Calculated properties

Calculations on W(CO)6 adsorbed on a full inhibitor layer of (dimethylamino)trimethylsilane (bound by SiMe3(NMe2) → SiC5H14N* + ½ H2; 2.0 per nm²) on clean (110) surface of tungsten (1.48 nm² surface unit cell, gas-phase pressure of 10 Pa) with transition-state theory on optB88-vdW//r2SCAN+rVV10 (remark: not checked against measurements; with estimated vibrations) yield a log10 of the equilibrium site occupancy (fraction of sites) by the intact molecule at 250 °C, neglecting reactions of -7.6.
With transition-state theory on rev-vdW-DF2//r2SCAN+rVV10, we obtain for the reaction Ru(EtCp)* + H2 → RuH* + EtCpH on a-HfO2 at 6.7 OH nm⁻² with surface-bound O-Ru(EtCp)* from the Ru(EtCp)(dmpd) + O-H* ligand-exchange step with Hdmpd elimination (1.19 nm² surface unit cell, gas-phase pressure of 10 Pa) (remark: not checked against measurements; from a constrained structure, not a true saddle; one patch of a glass that a learned potential made; the reference surface relaxed to a lower form; with estimated vibrations) a log₁₀ of the net reaction rate per surface site (s⁻¹) at 150 °C, side reactions ignored of -27.1, a log₁₀ of the net reaction rate per surface site (s⁻¹) at 250 °C, side reactions ignored of -20.4, a log₁₀ of the net reaction rate per surface site (s⁻¹) at 350 °C, side reactions ignored of -15.9 and a log₁₀ of the net reaction rate per surface site (s⁻¹) at 450 °C, side reactions ignored of -12.7.
Calculations on the reaction C4H12NOSi* + H2 → C4H13NOSi + H* at a full inhibitor layer of bis(dimethylamino)dimethylsilane (bound by SiMe2(NMe2)2 + H* → SiC4H12N* + C2H7N; 1.9 per nm²) on amorphous RuO2 film on Ru(0001) bearing 3.8 OH/nm² (model of the native oxide on Ru) (1.57 nm² surface unit cell, gas-phase pressure of 10 Pa) with transition-state theory on r2SCAN+rVV10 (remark: this method missed its lab check on layers' densities and losses; one patch of a glass that a learned potential made; the loss may only thin the layer; the reference surface relaxed to a lower form; the surface rearranged as it relaxed) yield a log₁₀ of the net reaction rate per surface site (s⁻¹) at 150 °C, side reactions ignored of -2.7, a log₁₀ of the net reaction rate per surface site (s⁻¹) at 250 °C, side reactions ignored of -0.4, a log₁₀ of the net reaction rate per surface site (s⁻¹) at 350 °C, side reactions ignored of 0.9 and a log₁₀ of the net reaction rate per surface site (s⁻¹) at 450 °C, side reactions ignored of 1.5.
With transition-state theory on rev-vdW-DF2//r2SCAN+rVV10, we obtain for the reaction MoCl5 → MoCl4* + Cl* at a full inhibitor layer of 1,2-ethanedithiol (bound by ethanedithiol → C2H5S2* + ½ H2; 3.4 per nm²) on clean (100) surface of TiN (1.78 nm² surface unit cell, gas-phase pressure of 10 Pa) (remark: not checked against measurements; from a constrained structure, not a true saddle; its electronic state is in doubt; other bonds change too; the adsorbed precursor is ionized, so this holds only at about one per cell; the inhibitors move aside, over an unknown barrier; the rate leaves out the wait in a deeper state, so may be far too fast; the reference layer relaxed to a lower form; the top may be a constrained point on the way into the layer; with estimated vibrations) an Ea(from adsorbed state, 400 °C) in the Arrhenius rate law of 0.40 eV and a log10 k_fwd (k_fwd in s⁻¹, adsorbed reactant) at 400 °C of 8.2.
With rev-vdW-DF2//r2SCAN+rVV10, we obtain for tetraisopropoxohafnium adsorbed on a full inhibitor layer of (dimethylamino)trimethylsilane (bound by SiMe3(NMe2) → SiC5H14N* + ½ H2; 1.9 per nm²) on clean (0001) surface of ruthenium (surface cell area 1.57 nm²) (remark: not checked against measurements) an adsorption energy for molecular (undissociated) adsorption, negative if favorable of -0.75 eV.
With rev-vdW-DF2//r2SCAN+rVV10, we obtain for the reaction O-H* + Mo(PhEt)2 → O-Mo(PhEt)(PhEt·H)* (Mo(PhEt)2 = bis(ethylbenzene)molybdenum) on hydroxylated α-cristobalite SiO2(101) (4.9 single silanols/nm²) (surface cell area 1.63 nm²) (remark: r2SCAN+rVV10 missed its lab check on barriers; a lower path may exist) an activation barrier from the adsorbed state of 1.41 eV and an energy of the transition state with respect to the separated reactants of 0.54 eV.
With transition-state theory on r2SCAN+rVV10, we obtain for bis(ethylcyclopentadienyl)ruthenium adsorbed on a full inhibitor layer of (dimethylamino)trimethylsilane (bound by SiMe3(NMe2) → SiC5H14N* + ½ H2; 1.9 per nm²) on clean (110) surface of copper (1.08 nm² surface unit cell, gas-phase pressure of 10 Pa) (remark: not checked against measurements; with estimated vibrations) a log10 of the equilibrium site occupancy (fraction of sites) by the intact molecule at 250 °C, neglecting reactions of -7.1.
With transition-state theory on HSE06-D3(BJ)//r2SCAN+rVV10, we obtain for the reaction MoCl5 → MoCl4* + Cl* (opening one of the surface's Si-Si bonds) on Si(100) (2×1) reconstructed surface with every dimer atom capped by one Cl (1.18 nm² surface unit cell, gas-phase pressure of 10 Pa) (remark: r2SCAN+rVV10 missed its lab check on sticking probabilities; a spin crossing wasn't calculated; an upper limit; with estimated vibrations) a log10 k_fwd (k_fwd in s⁻¹, adsorbed reactant) at 250 °C of -2.5.
Calculations on the reaction Ru(tmm)(CO)3 → Ru(tmm)(CO)2* + CO (Ru(tmm)(CO)3 = tricarbonyl(trimethylenemethane)ruthenium) at a full inhibitor layer of (dimethylamino)trimethylsilane (bound by SiMe3(NMe2) + H* → SiC3H9* + C2H7N; 2.3 per nm²), less one molecule per cell, on hydroxylated rutile-type SnO2(110) with 4.7 μ1-OH and 4.7 μ2-OH per nm² (surface cell area 1.29 nm²) with r2SCAN+rVV10 (remark: not checked against measurements; an unconfirmed saddle; sensitive to the slab's thickness) yield an energy of the transition state with respect to the separated reactants of 1.05 eV, an activation barrier from the adsorbed state of 1.77 eV and a transition-state destabilization by the inhibitor (positive if raised), inhibited minus uninhibited surface at their respective best sites of -0.04 eV.
With transition-state theory on r2SCAN+rVV10, we obtain for tetrakis(dimethylamido)hafnium adsorbed on a full inhibitor layer of 3-hexyne (bound by hexyne + H* → C6H11*; 2.7 per nm²), less one molecule per cell, on amorphous MoO3 with 4.1 OH/nm² (model of the native oxide on Mo) (1.46 nm² surface unit cell, gas-phase pressure of 10 Pa) (remark: not checked against measurements; one patch of a glass that a learned potential made; with estimated vibrations) a log10 of the equilibrium site occupancy (fraction of sites) by the intact molecule at 250 °C, neglecting reactions of -5.7.
With r2SCAN+rVV10, we obtain for the reaction Ru(EtCp)* + H2 → RuH(EtCp)* + H* (with that H on an atom that held the fragment) on β-Si3N4(0001) with 6.0 OH and 6.0 NH per nm², carrying the product of O-H* + Ru(EtCp)(NC4H4) → O-Ru(EtCp)* + pyrrole (surface cell area 1.50 nm²) (remark: the slab has a lower form) a q_Bader of the reacting O atom at the transition state of -1.45 e and a q_Bader of the reacting Ru atom at the transition state of 0.65 e.
With transition-state theory on optB88-vdW//r2SCAN+rVV10, we obtain for the reaction Ru(tmm)(CO)3 → Ru(tmm)(CO)2* + CO* (Ru(tmm)(CO)3 = tricarbonyl(trimethylenemethane)ruthenium) on Mo(110)-(2×1)-O (0.5 ML, threefold hollow sites) (1.12 nm² surface unit cell, gas-phase pressure of 10 Pa) (remark: r2SCAN+rVV10 missed its lab check on sticking probabilities; a lower, reacted state exists; the product can fall back, so it assumes a further step that takes 1 s) a log₁₀ of the net reaction rate per surface site (s⁻¹) at 150 °C, side reactions ignored of -5.2, a log₁₀ of the net reaction rate per surface site (s⁻¹) at 250 °C, side reactions ignored of -7.2, a log₁₀ of the net reaction rate per surface site (s⁻¹) at 350 °C, side reactions ignored of -8.4 and a log₁₀ of the net reaction rate per surface site (s⁻¹) at 450 °C, side reactions ignored of -9.4.
With optB88-vdW//r2SCAN+rVV10, we obtain for HfCl4 adsorbed on GaN(0001), with OH on three in four of the top Ga atoms and H2O on the rest (1.05 nm² cell) (remark: not checked against measurements; includes a surface proton's move; the polar slab has an unscreened field; the slab has a lower form) an adsorption energy for molecular (undissociated) adsorption, negative if favorable of -1.92 eV.
With transition-state theory on ωB97M-V//r2SCAN+rVV10, we obtain for the reaction Ru(chd)(CO)2* + H2 → Ru(chd)(CO)2(H2) (which leaves the surface) on amorphous Ta2O5 with 4.7 OH per nm² on which Ru(chd)(CO)3 has adsorbed as Ru(chd)(CO)2* with release of CO (1.27 nm² surface unit cell, gas-phase pressure of 10 Pa) (remark: not checked against measurements; one patch of a glass that a learned potential made; the precursor's own reaction is doubtful; the slab has a lower form) an activation energy from the local Arrhenius slope for gaseous product desorption at 250 °C of 0.89 eV and a log10 of the first-order rate constant for desorption of the gaseous product in s⁻¹ at 250 °C of 9.3.
With transition-state theory on rev-vdW-DF2//r2SCAN+rVV10, we obtain for the reaction Ru(cymene)(chd·H)* + H2 → Ru(chd·H)(H2)* + cymene (with the co-reactant's H-H bond parted) on hydroxylated monoclinic ZrO2(-111), with 4.5 bridging OH per nm², carrying the product of O-H* + Ru(cymene)(chd) → O-Ru(cymene)(chd·H)* (1.33 nm² surface unit cell, gas-phase pressure of 10 Pa) (remark: not checked against measurements; a higher saddle may lie on the way; a lower path may exist; the saddle covers only part of the step) a log10 k_fwd (k_fwd in s⁻¹, adsorbed reactant) at 250 °C of 5.8.
Calculations on the reaction Si-H* + Ru(PhEt)(Et-chd) → Si-Ru(Et-chd)(PhEt·H)* (Ru(PhEt)(Et-chd) = (1-ethyl-1,4-cyclohexadiene)(ethylbenzene)ruthenium) on H-passivated 4H-SiC(0001) with one H atom per top-layer Si (0.98 nm² surface unit cell, gas-phase pressure of 10 Pa) with transition-state theory on HSE06-D3(BJ)//r2SCAN+rVV10 (remark: r2SCAN+rVV10 missed its lab check on sticking probabilities; a higher saddle may lie on the way; a lower path may exist; crowded by its periodic images; on the hexagonally stacked one of this polytype's two terraces; the product can fall back, so it assumes a further step that takes 1 s; with estimated vibrations) yield a log₁₀ of the net reaction rate per surface site (s⁻¹) at 150 °C, side reactions ignored of -31.0, a log₁₀ of the net reaction rate per surface site (s⁻¹) at 250 °C, side reactions ignored of -27.6, a log₁₀ of the net reaction rate per surface site (s⁻¹) at 350 °C, side reactions ignored of -25.3 and a log₁₀ of the net reaction rate per surface site (s⁻¹) at 450 °C, side reactions ignored of -23.6.